compound & space group & system & theory & remark & result \\
\hline
Ta2Mo5Co & Pmmm & - & PET-OMat-S (machine-learned potential) & without LO-TO splitting & top optical phonon 244 cm⁻¹ \\
B1 Pt1 & R-3m & - & DFT (LDA) & - & energy of formation -0.18 eV per atom \\
C4 Cr2 Ta1 Ti1 & R-3m & - & DFT-PBEsol & - & theoretical band gap 0.00 eV \\
InSH & P-6m2 & on the lattice of ScSH & DFT-PBEsol & - & density of states within about 0.2 eV of the Fermi level 0.293 states/eV per atom; mean Fermi velocity 5.553 10⁵ m/s; shear modulus (Hill average) 19.47 GPa; Young's modulus (Hill average) 56.43 GPa; elastic constant C11 208.0 GPa; elastic constant C12 185.6 GPa \\
Ni3Au2AgBi2 & Amm2 & - & DFT-PBEsol & - & volume 17.1 Å³ per atom \\
Au1 V8 & I4/mmm & +2% strain applied along the [001] axis & DFT (LDA) & - & theoretical band gap 0.00 eV \\
Mo1 Ta6 W1 & Cmmm & - & DFT-r2SCAN & - & density of states within about 0.4 eV of the Fermi level 1.051 states/eV per atom; energy relative to the I4/mmm order -0.481 meV/atom \\
Au1 Ba2 N1 & Cmcm & under biaxial strain of +2% in the (001) plane & DFT-r2SCAN & - & longest distance from N to its first shell of neighbours 2.815 Å; strain normal to the (001) plane -1.978 % \\
IrCu6 & R-3m & - & SevenNet-l3i5 (machine-learned potential) & - & bulk modulus 170 GPa \\
Pt3 Rh4 & Imm2 & - & DFT-PBEsol & - & theoretical band gap 0.00 eV \\
Ag1 Cu3 Zn1 & C2/c & - & PET-OMat-S (machine-learned potential) & - & shear modulus (Hill average) 29.12 GPa; Young's modulus (Hill average) 80.73 GPa; Poisson's ratio (Hill average) 0.386; longitudinal speed of sound in a polycrystal 4.188 km/s; transverse speed of sound in a polycrystal 1.803 km/s; elastic Debye temperature 254.8 K \\
P1 S2 Y3 & C2/c & - & optB88-vdW & doubtful: it includes the strain energy of another functional's geometry & energy of formation -2.25 eV per atom \\